crystal, space group, method, remark, formation energy from the elements [eV/atom]
Ga2Al4P3N3, No. 156, PET-MAD-S 1.6 (machine-learned potential), -, -0.70
Li3OI, Pm-3m, WC, -, -1.58
LuScIn2N4 (lutetium scandium indium nitride), No. 166, r2SCAN, -, -1.03
TaNb2C, P63/mmc, r2SCAN, -, -0.31
Ta3MoCo2, Fmm2, PET-OMat-S (machine-learned potential), -, -0.20
TaNb3B2C2, Cm, N12, -, -0.46
TiRu6P4 (titanium ruthenium phosphide), No. 187, r2SCAN, -, -0.67
Rb2PdO2 (rubidium palladium oxide), No. 36, MACE-MPA-0 (machine-learned potential), -, -1.05
Pd5Si (palladium silicide), No. 155, PET-OMat-S (machine-learned potential), -, -0.26
HfGa2 intermetallic, No. 191, RPA@r²SCAN, -, -0.32
AuInGa2 intermetallic, No. 123, PBEsol, -, -0.05
Ga5PAs4, No. 82, MACE-MPA-0 (machine-learned potential), -, -0.37
Y2PdSn intermetallic, No. 38, HSE06, -, -0.96
TiNi2Si2, I4/mmm, N12, -, -0.86
Zr4C2AsSe, No. 187, AM05, doubtful: it includes the strain energy of another functional's geometry, -1.19
rhenium triboride, No. 166, WC, -, -0.13
AgIn2 intermetallic, No. 166, OFR2, -, 0.05
Hf2Zr2O, P4/mmm, MACE-MPA-0 (machine-learned potential), -, -1.14
BaAlGaSe4 (barium aluminum gallium selenide), No. 40, r2SCAN, -, -1.41
La5Ag intermetallic, No. 123, PET-OMat-S (machine-learned potential), -, -0.09
Ba4Sr6PdPt intermetallic, No. 12, HSE06, -, -0.31
LiAg2Sc3O6 (lithium silver scandium oxide), No. 12, PBEsol, -, -2.50
Zr6Cr3Ir2Pd, Cmmm, r²SCAN+rVV10, -, -0.36
In2AlGa3P6, P1, optB88-vdW, doubtful: it includes the strain energy of another functional's geometry, -0.40
Sr2OS, R-3m, PBEsol+D3(BJ), doubtful: it includes the strain energy of another functional's geometry, -2.54
Cu3AsTe2Se2, No. 5, PBEsol, -, -0.05
AgCuHgSiTe4, I-4, r2SCAN, -, -0.14
Ti4ZrCu intermetallic, No. 123, SevenNet-l3i5 (machine-learned potential), doubtful: it relaxed to a cell whose proportions differ from the given one's by over 8%, -0.05
strontium nickelate, No. 186, TPSS, -, -1.73
TiNbPtAl5 intermetallic, No. 25, r2SCAN, -, -0.57
Sc2AlN3, Cmcm, HSE06, -, -1.73
AuAlSiSe4, No. 82, r²SCAN+D3(BJ)+SOC, -, -0.53